Calculated properties

At the PBE level, CsRbBr2 (#166) shows a calculated band gap of 4.22 eV.
At the r²SCAN level, Li10N3Br (#187) shows a ρ of 1.76 g cm⁻³, a formation energy with respect to competing phases of -4 meV per atom and a cohesion energy of 2.89 eV per atom.
According to r²SCAN, Tl2CaPb2Cu2O8 (#139) has a ρ of 8.79 g cm⁻³, a formation energy with respect to competing phases of 69 meV per atom and a cohesion energy of 3.99 eV per atom.
At the PBE level, HfGa4 (Cmcm) shows a V/N of 17.5 Å^3/atom.
According to r²SCAN+U, Fe3VO6 (#15) has a μ_0M_s of 0.21 T.
According to r²SCAN, LiNb2Ir2Al2 (#115) has a V/N of 16.1 Å^3/atom.
Experiment gives Li4SiO4 (P21/m) a Young's modulus of 138 GPa (ceramic). According to r²SCAN, Li4SiO4 (#121) has a shear modulus G of 53 GPa and a tensile modulus of 132 GPa.
According to r²SCAN, LiSmS2 (#166) has a ρ of 4.28 g cm⁻³ and a formation energy with respect to competing phases of -11 meV per atom.